Simulation summary

Task: estimate the vdW-DF-C09 result for KLaZr2O6 (Fm-3m) (remark: doubtful: it includes the strain energy of another functional's geometry).
Answer: enthalpy of formation -3.38 eV/atom